Computed values

tetragonal STO (I4/mcm), Co on the Ti site (Co_Ti), charge -2, spin 3/2, about Ci symmetry, nucleus: Co with 6 O at 2.05 Å, part of the defect and with the most spin by PBEsol on HSE06 geometries (remark: transition-metal guests' couplings missed their lab check; some of the distortion may be the host's own; the orbital term is left out, and may be large) -> ⁵⁹Co isotropic hyperfine parameter a -145 MHz, anisotropic ⁵⁹Co hyperfine parameter b (A∥ = a + 2b) 35.4 MHz
alpha-Al2O3 (R-3c), interstitial Co, charge +1, spin 1, about S6 symmetry, nucleus: Co with 6 O at 2.05 Å and 2 Al at 2.18 Å, part of the defect and with the most spin by PBEsol on HSE06 geometries (remark: transition-metal guests' couplings missed their lab check; the orbital term is left out, and may be large) -> ⁵⁹Co isotropic hyperfine parameter a -160 MHz, anisotropic ⁵⁹Co hyperfine parameter b (A∥ = a + 2b) -22.3 MHz